We ran DFT-HSE06 on triclinic Co4Pd5PtNi2 [P1, No. 1] and found that its density of electronic states g(E) within roughly 0.4 eV on either side of the Fermi level is 0.322 states/eV per atom, its spin polarisation in the vicinity of the Fermi level is -27.75 % and its maximum site-projected spin moment is 2.305 μ_B.
We ran DFT-PBEsol on As substituting for O (site 1 of 3) in tetragonal La4Ni3O8 (La-438) [I4/mmm, No. 139] (1-in-16 replacement) (remark: doubtful: the cells may differ in a second way, such as a distortion that only some of them made, so their differences needn't come from the stated change) and found that its mean dopant-site bond length (CN = 2) is 2.308 Å and its ΔV_atom/V_atom is 5.634 %.
When the (11-20) surface of Ti2Ni3Cu [P-3m1] (4.1 Å film) is calculated with EAM (force field), the surface energy γ is 1.65 J/m2.
When Al substituting for Ga (site 1 of 2) in monoclinic BaGa2O4 (barium gallate) [Cc, No. 9] (1-in-8 replacement) is calculated with r²SCAN-L (remark: doubtful: it includes the strain energy of another functional's geometry), the substitution energy E_sub is -2.89 eV.
We ran DFT-PBEsol on Al substituting for Si in orthorhombic Sc7Si2Te2 [Imm2, No. 44] (1-in-6 replacement) and found that its substitution energy E_sub is 1.28 eV.
We ran DFT-PBEsol on O substituting for N in orthorhombic ZrTiN [Pmn21, No. 31] (1-in-8 replacement) and found that its substitution energy E_sub is -1.53 eV.
When the (100) surface of Pd2Al [Pnma] (8.1 Å film) is calculated with DFT-PBEsol, the density of electronic states g(E) within roughly 0.2 eV on either side of the Fermi level is 0.443 states/eV per atom.
We ran DFT-HSE06 on the (100) facet of tetragonal ordered AlP0.25As0.5Sb0.25 [I-42m, No. 121] (8.6 Å slab) and found that its nearest-neighbor distance averaged over all atoms is 2.438 Å, its height difference between the highest and lowest nuclei in the film is 6.654 Å and its closest atom–atom distance is 2.380 Å.
When the (010) facet of orthorhombic ScTa2Ru [Immm, No. 71] (9.0 Å slab) is calculated with v2-sregTM, the work function φ is 4.47 eV.
We ran DFT (LDA) on the (100) facet of orthorhombic CoSi (cobalt monosilicide) [Pnma, No. 62] (10.6 Å slab) and found that its density of electronic states g(E) within roughly 0.2 eV on either side of the Fermi level is 0.858 states/eV per atom, its spin polarisation in the vicinity of the Fermi level is -10.77 % and its maximum site-projected spin moment is 0.561 μ_B.
We ran DFT-PBEsol on PdNi6 [R-3m] and found that its second-order elastic constant C13 is 131.8 GPa, its second-order elastic constant C33 is 397.7 GPa, its second-order elastic constant C44 is 86.71 GPa, its maximum site-projected spin moment is 0.718 μ_B, its Poisson's ratio (Hill) is 0.305 and its polycrystalline longitudinal elastic wave velocity vl is 6.033 km s⁻¹.
When the (11-20) surface of YIr2O6 [P-31m] (7.8 Å film) is calculated with DFT (LDA) (remark: not the ground state; doubtful: the cells may differ in a second way, such as a distortion that only some of them made, so their differences needn't come from the stated change), the magnetic moment per atom is 0.00 Bohr magnetons per atom.
We ran DFT-r2SCAN on a neutral Pd-on-Sc antisite defect (4-fold site) in trigonal Sc6PdSi2 [P31m, No. 157] (27-site supercell) and found that its density of electronic states g(E) within roughly 0.4 eV on either side of the Fermi level is 0.996 states/eV per atom.
When a neutral P vacancy defect (site 4 of 6) in rhombohedral Ga7P6Sb [R3m, No. 160] (42-site supercell) is calculated with DFT (LDA) (remark: doubtful), the cell spin magnetic moment is 0.000 μ_B and the maximum site-projected spin moment is 0.000 μ_B.
When the (110) surface of V2Pt3Zn [P4/mmm] (7.7 Å film) is calculated with DFT-r2SCAN, the work function φ is 4.83 eV.
When a neutral Al vacancy defect in hexagonal LaNi2Al3 [P6/mmm, No. 191] (36-atom cell, μi = μi(pure element)) is calculated with DFT (LDA) (remark: doubtful: it includes the strain energy of another functional's geometry), the formation enthalpy is 2.55 eV.